{"formula": "rhombohedral GeTe", "case": "Te-site N", "xc": "HSE06", "distance from the N atom to its nearest neighbour, Ge (charge -3) [Å]": 1.89, "displacement of the N atom from the lattice site (charge -3) [Å]": 1.23}
{"formula": "(10-10) surface of GaN, capped with one OH per top-layer Ga and one H per top-layer N, after uptake of 6.1 HF per nm²", "case": "removal of one surface atom as GaF3(g), 0.99 nm² cell", "xc": "HSE06//r²SCAN+rVV10", "remark": "not checked against measurements; a rebuilt layer, which a real surface needn't reach; an upper bound", "removal energy (at the easiest site found, with any ligands taken from the surface) [eV]": 5.35}
{"formula": "Al2MgO4 spinel", "case": "Al-site Zr, in the growth that favours it most, with chemical potentials relative to the elements of -0.75 eV for Zr and -0.55 eV for Al", "xc": "r²SCAN with HSE06 band edges", "remark": "not checked against measurements", "formation energy with Fermi level at valence band top (charge +1) [eV]": -3.06, "formation energy with Fermi level at valence band top (charge 0) [eV]": 2.74, "formation energy with Fermi level at valence band top (charge -1) [eV]": 9.42, "formation energy with Fermi level at valence band top (charge -2) [eV]": 16.75, "formation energy with Fermi level in mid gap [eV]": 0.53}
{"formula": "amorphous In-Zn oxide (In:Zn = 1:5)", "case": "O atom (neighbours Zn at 1.86 Å (which has 2 O), Zn at 2.01 Å (4 O), Zn at 2.01 Å (4 O), In at 2.15 Å (5 O); 3.23 Å from the defect) at interstitial H (charge -1; as H on metal; nearest metals Zn at 1.7 Å, Zn at 1.7 Å, Zn at 1.9 Å, Zn at 3.1 Å and Zn at 3.2 Å)", "xc": "HSE06 ΔSCF on r²SCAN geometries", "remark": "not checked against measurements; a learned potential made the glass; usually not the lowest form at this charge; without the cell's charged background, about 0.2 eV higher per unit of positive charge", "core-level O 1s binding-energy shift (relative to its element's mean in the defect-free film) [eV]": 0.54}
{"formula": "a shorted capacitor of tetragonal (P4mm) PbZr0.5Ti0.5O3 (001) between TiC(001) electrodes", "case": "16 cation planes thick, ending in (Zr,Ti)O2 below and PbO above, ordered alloy, rock-salt TiC strained to fit the film, abrupt single-domain model, polarized away from the top interface, at the interface that the polarization points away from", "xc": "r²SCAN+rVV10", "remark": "not checked against measurements; the electrode is strained by up to 7.7%", "distance from the film's outermost cations to the electrode's first plane [Å]": 2.78, "buckling of the electrode's first plane [Å]": 0.96, "Bader charge of the nearer half of the electrode [e/nm²]": 2.35, "mean Bader charge of the film's outermost O [e]": -1.27, "greatest height of the film's O beyond its outermost cations [Å]": 0.43}
{"formula": "hydroxylated α-cristobalite SiO2(101) (single silanols, 4.9 OH/nm²)", "case": "band of the O-H stretch of weakly hydrogen-bonded OH bonded to Si (the higher in wavenumber of 2 such; one mode per cell) at the reacting site before the step Ga-O-H* + HfCl4 → Ga-O-HfCl3* + HCl (earlier: GaMe3 binds at O-H and loses Me as CH4, then H2O replaces the grafted group's Me with OH, releasing CH4 (twice)), 1.6 nm² cell", "xc": "rev-vdW-DF2", "remark": "not checked against measurements", "infrared intensity (per cell, field normal to the surface) [km/mol]": 2.5}
{"formula": "beta-Ga2O3", "sg": "C2/m", "case": "Fe on Ga's site next to Mg on Ga's site, charge -1, spin 5/2, on the Ga site with 6 O at a mean 2.00 Å and the Ga site with 6 O at a mean 2.00 Å, about C1 symmetry, nucleus: Mg with 6 O at 2.00 to 2.14 Å, part of the defect, 3.01 Å from the atom with the most spin", "xc": "r²SCAN on HSE06 geometries", "quadrupole coupling eQVzz/h of ²⁵Mg [MHz]": 4.17, "net spin on the atom (in its Voronoi cell) [electrons]": 0.003}
{"formula": "aqueous [Mn(C6H6O7)(H2O)3]", "case": "octahedral, sextet, ligand bound by 1 alcohol OH and 2 carboxyl O, protonated at carboxyl O and coordinated alcohol O; ligand, in any protonation state: citrate", "xc": "ωB97M-V/SMD//B3LYP-D4 with 12 explicit outer waters", "total intrinsic atomic orbital charge on the outer waters [e]": 0.15}
{"formula": "amorphous Ru48Si12N40 (a-Ru48Si12N40)", "case": "melt-quenched", "xc": "PBEsol", "remark": "some light atoms bonded to each other; not fully relaxed; a learned potential made the glass", "density of states at the Fermi level [states/(eV atom)]": 0.56}
{"formula": "Rh(111) surface carrying 12.1 adsorbed iodine atoms per nm², with no termination before adsorption", "case": "removal of one surface atom as RhI3(g), 0.75 nm² cell", "xc": "rev-vdW-DF2//r²SCAN+rVV10", "remark": "not checked against measurements; a rebuilt layer, which a real surface needn't reach; an upper bound; r2SCAN+rVV10's magnetism here may be an artefact", "removal energy (at the easiest site found, with any ligands taken from the surface) [eV]": 2.70}
{"formula": "In2O3 (cubic, Ia-3) with a substitutional Ta content of 4.8×10²⁰/cm³ (1.56% of In lattice sites)", "case": "periodic array of neutral dopants, site beside 6 O, at the undoped r2SCAN lattice, site symmetry 2, no spin-orbit coupling", "xc": "r²SCAN", "remark": "not checked against measurements; another form is close in energy, and other methods may prefer it", "shift of the valence band edge on doping (aligned at the host's cores) [eV]": -0.035, "spectral weight kept by the valence band edge [%]": 93, "share of the valence band edge on Ta [%]": 0.0, "shift of the conduction band edge on doping (aligned at the host's cores) [eV]": -0.014, "spectral weight kept by the conduction band edge [%]": 99, "share of the conduction band edge on Ta [%]": 0.4}
{"formula": "amorphous In-Ga oxide (In:Ga = 1:1)", "case": "H atom (neighbours In at 1.79 Å (which has 4 O), In at 2.01 Å (4 O); nearest O at 2.52 and 2.67 Å) at an O vacancy holding two H (charge +2; as one H on metal and a hydroxyl; the missing O was bonded to 3 In and 1 Ga; nearest metals In at 2.0 Å, In at 2.2 Å, Ga at 2.4 Å, In at 2.8 Å and In at 3.8 Å)", "xc": "HSE06 on r²SCAN geometries", "remark": "such values missed their lab check, which had only other elements; a learned potential made the glass", "quadrupole coupling C_Q of ²H [MHz]": 0.068, "field-gradient asymmetry η": 0.16}
{"formula": "GaSe-type In2SSe homobilayer with S-terminated inner faces and Se-terminated outer faces in AbbA BaaB stacking, In pairs in the middle of each layer", "case": "sites lettered from the bottom, anions in capitals", "xc": "r²SCAN+rVV10", "remark": "not checked against measurements", "valence band maximum relative to the vacuum above (at 0.17 of the way from Γ to M) [eV]": -6.092, "share of the valence band maximum on layer 1 from the bottom [%]": 50, "share of the valence band maximum on layer 2 from the bottom [%]": 50, "conduction band minimum relative to the vacuum above (at Γ) [eV]": -4.371, "share of the conduction band minimum on layer 1 from the bottom [%]": 50, "share of the conduction band minimum on layer 2 from the bottom [%]": 50}
{"formula": "amorphous In-Ga-Zn oxide (In:Ga:Zn = 5:1:3)", "case": "O atom (bonded to 2 In and 2 Zn; 3.39 Å from the defect) at an O vacancy holding two H (charge 0; as two H on metals; the missing O was bonded to 2 In, 1 Ga and 1 Zn; nearest metals Zn at 2.1 Å, Ga at 2.1 Å, In at 2.2 Å, In at 2.3 Å and In at 3.4 Å)", "xc": "r²SCAN", "remark": "not checked against measurements; a learned potential made the glass; with the core hole its sign may differ", "initial-state O 1s binding-energy shift (relative to its element's mean in the defect-free film) [eV]": 0.29, "initial-state O 1s binding-energy shift (relative to the same atom without the defect) [eV]": 0.05}
{"formula": "polar orthorhombic (Pca21) ZrO2", "case": "(011) film at 0% biaxial strain, uniform polarization reversal with oxygen crossing the cation planes, through Pbcm", "xc": "r²SCAN+rVV10", "mean travel of the anions relative to the cations [Å]": 0.694, "effective charge of an anion over its travel [e]": -2.02}
{"formula": "an O vacancy near the interface of amorphous Al2O3 on β-Ga2O3(-201)", "case": "5.0 Å into the amorphous Al2O3 from interface 1", "xc": "HSE06", "remark": "one site in one model; a metastable level; this method missed its lab check", "transition level above valence band of β-Ga2O3 (+1/0) [eV]": 4.06}